First-principles data

Within r2SCAN+rVV10 with HSE06 band edges, a SrCu2O2(100)/Sr3SiO5(110) heterostructure is found to have a valence band lineup (film measured from the substrate) of 0.70 eV and a conduction band lineup (film measured from the substrate) of -1.82 eV. Within r2SCAN+rVV10, Im-3m Ta(110) on Fd-3m LiGa(111) is found to have a work of separation per unit area of 2.33 J/m², a minimum interfacial distance of 2.55 Å and a contact potential difference (CPD) of 1.82 eV. Ta4N5(100)/Zn2V2O7(111) was studied in r2SCAN+rVV10 (remark: this method failed a lab check: work of separation), where its work of separation per unit area equals 2.61 J/m². the In(001)/1L HfS2 contact was studied in r2SCAN+rVV10, where its work of separation without relaxation equals 0.474 J/m², its interlayer distance equals 2.997 Å, its work function Φ of the contact equals 4.060 eV and its VL shift on addition of the two-dimensional layer equals 1.027 eV. Within r2SCAN+rVV10, ZrIr3(110)/rhombohedral BaTiO3(11-20) is found to have a minimum interfacial distance of 2.03 Å and an interface dipole of 0.41 eV. Within r²SCAN, PtGe on β-Ga2O3(100) is found to have an interfacial energy of 1.77 J/m². PtSi(100)/AlP(110) was studied in r2SCAN+rVV10, where its minimum interfacial distance equals 2.20 Å and its interface dipole equals 0.23 eV. Within r2SCAN with HSE06 band edges, a Nb3Au2 contact on diamond(001) (remark: this method failed its lab check) is found to have a barrier height Φ_Bn of 4.02 eV and a barrier height Φ_Bp of 1.27 eV.